We ran HSE06+D3 on C3H7PO2 in P-1 (at 3 GPa) and found that its lattice constant a is 5.379 Å, its lattice constant b is 6.177 Å, its lattice constant c is 7.331 Å, its density is 1.577 g/cm³, its mean distance to the nearest neighbour is 1.199 Å and its shortest distance from H to its first shell of neighbours is 1.085 Å.